Simulation summary

Formula  Method  Remark  Standard deviation over sites beside voids of the transition level (0/-2) [eV]  Standard deviation over sites beside voids of the transition level (0/-1) [eV]  Standard deviation over sites beside voids of the transition level (-1/-2) [eV]
molecule of O2 occupying an interstice in an amorphous oxide of In and Zn in the atomic ratio 2:1  DD-PBE0  a learned potential made the glass; not checked against measurements, and a related check on crystals missed  0.23  0.29  0.37
an interstitial O2 molecule in amorphous In-Ga oxide (In:Ga = 2:1)  DD-PBE0  a learned potential made the glass; not checked against measurements, and a related check on crystals missed  0.37  0.48  0.43